First-principles data

According to r2SCAN, K6 Na1 O1 Rb1 [P1] has an electrons per atom (filled shells, Rb 4p) of 6.0, a band centre from the Fermi level (filled shells, Rb 4p) of -13.59 eV, an electrons per atom (filled shells, K 3p) of 5.9, a band centre from the Fermi level (filled shells, K 3p) of -15.84 eV, an electrons per atom (filled shells, O 2p) of 5.4 and a band centre from the Fermi level (filled shells, O 2p) of -2.17 eV.